1. Ti3Zn2In2 (Cmmm, No. 65): r2SCAN (remark: the magnetic order is undecided) maximum local magnetic moment 0.72 μB, saturation magnetisation μ_0M_s 0.00 T, magnitude of the spin polarisation of the Fermi-level density of states 0.00 %, magnetic energy difference ΔE = E_other − E_FM (lowest-energy other order) -3 meV per magnetic atom
2. La7InAl7HfO24 (Cm): r²SCANh maximum local magnetic moment 0.27 μB, saturation magnetisation μ_0M_s 0.00 T, magnetic energy difference ΔE = E_other − E_FM (lowest-energy other order) -3 meV per magnetic atom
3. FeHf15N8 (Imm2, No. 44): r2SCAN maximum local magnetic moment 2.90 μB, saturation magnetisation μ_0M_s 0.00 T, magnitude of the spin polarisation of the Fermi-level density of states 0.00 %, magnetic energy difference ΔE = E_other − E_FM (lowest-energy other order) -14 meV per magnetic atom
4. Ba2CrSbO6 (P63/mmc, No. 194): r2SCAN maximum local magnetic moment 2.32 μB, saturation magnetisation μ_0M_s 0.00 T, magnetic energy difference ΔE = E_other − E_FM (lowest-energy other order) -73 meV per magnetic atom
5. Sr2ScWO6 (R-3, No. 148): r²SCAN+U maximum local magnetic moment 0.43 μB, saturation magnetisation μ_0M_s 0.00 T, magnetic energy difference ΔE = E_other − E_FM (lowest-energy other order) -2 meV per magnetic atom
6. AgMg3Cr8F48 (P-1, No. 2): r²SCAN+U+rVV10 (remark: the magnetic order is undecided) maximum local magnetic moment 0.85 μB, saturation magnetisation μ_0M_s 0.11 T, magnetic energy difference ΔE = E_other − E_FM (lowest-energy other order) -1 meV per magnetic atom
7. Heusler Co2ZrSn: r2SCAN maximum local magnetic moment 1.25 μB, saturation magnetisation μ_0M_s 0.38 T, magnitude of the spin polarisation of the Fermi-level density of states 100 %, magnetic energy difference ΔE = E_other − E_FM (lowest-energy other order) 119 meV per magnetic atom; vs observed: saturation moment per atom 0.378 μB (L2_1)
8. CaCu3Ir4O12 (Im-3): r2SCAN (remark: the magnetic order is undecided) maximum local magnetic moment 0.42 μB, saturation magnetisation μ_0M_s 0.05 T, magnitude of the spin polarisation of the Fermi-level density of states 74 %, magnetic energy difference ΔE = E_other − E_FM (lowest-energy other order) -2 meV per magnetic atom
9. CrGeO4 (I41md, No. 109): HSE06 maximum local magnetic moment 1.75 μB, saturation magnetisation μ_0M_s 0.42 T, magnetic energy difference ΔE = E_other − E_FM (lowest-energy other order) 12 meV per magnetic atom
10. CoTcAs2O6 (C2/c): r²SCAN+U maximum local magnetic moment 2.54 μB, saturation magnetisation μ_0M_s 0.00 T, magnetic energy difference ΔE = E_other − E_FM (lowest-energy other order) -39 meV per magnetic atom
11. MnFe3Al4 (P4/mmm): r2SCAN maximum local magnetic moment 2.98 μB, saturation magnetisation μ_0M_s 0.06 T, magnitude of the spin polarisation of the Fermi-level density of states 15 %, magnetic energy difference ΔE = E_other − E_FM (lowest-energy other order) -77 meV per magnetic atom
12. Ti2AsS (P-6m2, No. 187): r2SCAN maximum local magnetic moment 0.51 μB, saturation magnetisation μ_0M_s 0.24 T, magnitude of the spin polarisation of the Fermi-level density of states 3 %, magnetic energy difference ΔE = E_other − E_FM (lowest-energy other order) 9.6 meV per magnetic atom
13. YFeSi (P4/nmm, No. 129): r2SCAN maximum local magnetic moment 2.76 μB, saturation magnetisation μ_0M_s 0.63 T, magnitude of the spin polarisation of the Fermi-level density of states 20 %, magnetic energy difference ΔE = E_other − E_FM (lowest-energy other order) 7 meV per magnetic atom
14. SrVTeO6 (P-31c): r2SCAN maximum local magnetic moment 0.77 μB, saturation magnetisation μ_0M_s 0.00 T, magnetic energy difference ΔE = E_other − E_FM (lowest-energy other order) -7 meV per magnetic atom
15. Ni15PdAl4 (P4/mmm, No. 123): r2SCAN maximum local magnetic moment 0.71 μB, saturation magnetisation μ_0M_s 0.32 T, magnitude of the spin polarisation of the Fermi-level density of states 50 %, magnetic energy difference ΔE = E_other − E_FM (lowest-energy other order) 15 meV per magnetic atom
16. pyrochlore iridate Y2Ir2O7: r2SCAN maximum local magnetic moment 0.50 μB, saturation magnetisation μ_0M_s 0.18 T, magnitude of the spin polarisation of the Fermi-level density of states 88 %, magnetic energy difference ΔE = E_other − E_FM (lowest-energy other order) 7 meV per magnetic atom
17. HfTi2Al4 (I4/mmm, No. 139): r2SCAN (remark: the magnetic order is undecided) maximum local magnetic moment 0.34 μB, saturation magnetisation μ_0M_s 0.00 T, magnitude of the spin polarisation of the Fermi-level density of states 0.00 %, magnetic energy difference ΔE = E_other − E_FM (lowest-energy other order) -1 meV per magnetic atom
18. RbCo3O6 (C2/m): r2SCAN maximum local magnetic moment 0.90 μB, saturation magnetisation μ_0M_s 0.00 T, magnetic energy difference ΔE = E_other − E_FM (lowest-energy other order) -26 meV per magnetic atom
19. FeCr2Te4 (C2/m, No. 12): r2SCAN maximum local magnetic moment 3.28 μB, saturation magnetisation μ_0M_s 0.67 T, magnitude of the spin polarisation of the Fermi-level density of states 36 %, magnetic energy difference ΔE = E_other − E_FM (lowest-energy other order) 15 meV per magnetic atom
20. Li2CoTi4O4(PO4)4 (P1): r²SCAN+U (remark: the magnetic order is undecided) maximum local magnetic moment 2.60 μB, saturation magnetisation μ_0M_s 0.10 T, magnetic energy difference ΔE = E_other − E_FM (lowest-energy other order) 0.0 meV per magnetic atom
21. In15Ge16ReTe48 (C2, No. 5): r²SCAN+rVV10 (remark: the magnetic order is undecided) maximum local magnetic moment 1.30 μB, saturation magnetisation μ_0M_s 0.01 T, magnetic energy difference ΔE = E_other − E_FM (lowest-energy other order) 0.0 meV per magnetic atom
22. Sc7Al8TiF48 (R-3, No. 148): r2SCAN (remark: the magnetic order is undecided) maximum local magnetic moment 0.72 μB, saturation magnetisation μ_0M_s 0.01 T, magnetic energy difference ΔE = E_other − E_FM (lowest-energy other order) 0.0 meV per magnetic atom
23. TiCoNi2 (Amm2, No. 38): PBEsol maximum local magnetic moment 0.66 μB, saturation magnetisation μ_0M_s 0.20 T, magnitude of the spin polarisation of the Fermi-level density of states 61 %, magnetic energy difference ΔE = E_other − E_FM (lowest-energy other order) 7 meV per magnetic atom
24. Ni7Ir3 (C2/m, No. 12): r2SCAN maximum local magnetic moment 0.92 μB, saturation magnetisation μ_0M_s 0.79 T, magnitude of the spin polarisation of the Fermi-level density of states 56 %, magnetic energy difference ΔE = E_other − E_FM (lowest-energy other order) 20 meV per magnetic atom